First-principles data

Pd₁₀TaHf (#12); vdW-DF-cx; cell volume per atom: 15.1 Å^3/atom
Pt₂NbSSe₅ (#156); hybrid DFT (HSE06) (remark: doubtful: it includes the strain energy of another functional's geometry); formation energy: -0.61 eV atom⁻¹
Al₄CdP₄Se (#160); MACE-MPA-0 (machine-learned potential) (remark: without LO-TO splitting); highest optical phonon frequency at Γ: 427 cm-1
Hg2WO4 (C2/c); DFT (r2SCAN); frequency of the highest optical mode at Γ in the computed cell: 908.8 cm-1
MoSi₂C₃ (#119); WC; N(E) within ~0.2 eV of EF: 0.514 states/eV per atom
AgSbS (C2/m); DFT (r2SCAN); cell volume per atom: 24.7 Å^3/atom
RuCuAl2 (R3m); hybrid DFT (HSE06); cell volume per atom: 13.9 Å^3/atom
AlMgLiO₃ (#44); hybrid DFT (HSE06); calculated energy band gap: 7.09 eV